When IPS (Ama2) is calculated with HSE06+D3, the theoretical smallest valence-to-conduction band separation at the same k-point is 2.61 eV and the crystallographic density D$_x$ is 3.55 g/cm³. We ran HSE06 on AgTe$_2$TlZn (I$\bar{4}$m2) and found that its theoretical smallest valence-to-conduction band separation at the same k-point is 1.57 eV.